Simulation summary

## orthorhombic Y₃Ni₂Si₂ (Immm)
DFT-r2SCAN results
avg. Bader vol. (Y): 16.4 Å3
avg. Bader vol. (Ni): 18.9 Å3
avg. Bader vol. (Si): 27.0 Å3

## tetragonal ScTi₂AlC (P4/mmm)
DFT-r2SCAN results
remark: metallic, and in good metals electrons carry most of the heat
Pugh's ratio B/G: 1.29
longitudinal wave speed cL: 8.62 km s⁻¹
transverse speed of sound: 5.32 km s⁻¹
average speed of sound: 5.87 km s⁻¹
TD: 699 K
minimum lattice contribution to the thermal conductivity: 1.7 W/m·K

## NiPt3B2 (C2/m)
DFT-r2SCAN results
remark: metallic, and in good metals electrons carry most of the heat
Pugh's ratio B/G: 3.76
longitudinal wave speed cL: 4.68 km s⁻¹
transverse speed of sound: 2.07 km s⁻¹
average speed of sound: 2.34 km s⁻¹
TD: 304 K
minimum lattice contribution to the thermal conductivity: 0.93 W/m·K

## monoclinic AgIn₅Te₈ (C2)
r2SCAN+rVV10 results
electron density-of-states effective mass: 0.14 mₑ
300 K effective density of conduction-band states NC: 1.3e+18 cm⁻³
gap to the next-higher conduction band: 0.66 eV
mh: 0.57 mₑ
mdh*: 0.72 mₑ
effective valence band density of states (300 K): 1.5e+19 cm⁻³

## ScNi5As (P4/mmm)
DFT-r2SCAN results
bare conduction-electron plasma energy Ep: 2.67 eV
lowest principal unscreened plasma frequency: 2.50 eV
lowest volume plasmon energy Ep: 12.19 eV
plasmonic quality factor −ε1/ε2 at 633 nm: 0.34
total solar absorptance of an opaque surface: 40 %
fraction of daylight transmitted by a 10-nm-thick film: 21 %

## rhombohedral PdRhSe₃ (R3̄)
DFT-r2SCAN results
imaginary dielectric function ε2 (interband only) at 0.5 eV: 50
imaginary dielectric function ε2 (interband only) at 0.75 eV: 44
imaginary dielectric function ε2 (interband only) at 1 eV: 34
imaginary dielectric function ε2 (interband only) at 1.25 eV: 26
imaginary dielectric function ε2 (interband only) at 1.5 eV: 23
imaginary dielectric function ε2 (interband only) at 2 eV: 20

## tetragonal AgBiW₂O₈ (I4̄)
DFT-r2SCAN results
W–O nearest-neighbor distance: 1.79 Å
Bi–O nearest-neighbor distance: 2.45 Å
Ag–O nearest-neighbor distance: 2.52 Å

## rhombohedral Sr₂Rh₂Zn₁₅ (R3̄m)
DFT-r2SCAN results
avg. Bader vol. (Sr): 18.2 Å3
avg. Bader vol. (Rh): 18.7 Å3
avg. Bader vol. (Zn): 15.7 Å3

## monoclinic NaGdGe₂O₆ (C2/c)
DFT-r2SCAN results
magnetic moment per atom: 0.0 μ_B/atom

## tetragonal NbMn₂Pt₃ (P4/mmm)
DFT-r2SCAN results
DOS at the Fermi level: 0.24 per eV per atom

## Hf3Ga2Al4 (C2/m)
DFT-r2SCAN results
avg. Bader vol. (Hf): 16.5 Å3
avg. Bader vol. (Ga): 22.4 Å3
avg. Bader vol. (Al): 16.0 Å3

## BaSrSb2 (Cm)
r2SCAN+rVV10 results
lightness (L*): 65
redness (a*): -1
colour coordinate b*: -2
CIELAB chroma C*: 3

## hexagonal Nb₄C₂BiS (P6̄m2)
DFT-r2SCAN results
Nb–C nearest-neighbor distance: 2.19 Å
Nb–S nearest-neighbor distance: 2.61 Å
Nb–Bi nearest-neighbor distance: 3.04 Å

## TaNiVS4 (Imma)
DFT-r2SCAN results
spontaneous magnetization: 0.16 T
spin polarization at the Fermi level: 36 %

## tetragonal HfTiRh (I4mm)
DFT-r2SCAN results
avg. Bader vol. (Hf): 17.4 Å3
avg. Bader vol. (Ti): 11.8 Å3
avg. Bader vol. (Rh): 21.5 Å3

## tetragonal YRu₄Sn₆ (I4̄2m)
DFT-r2SCAN results
volume: 21 A^3/atom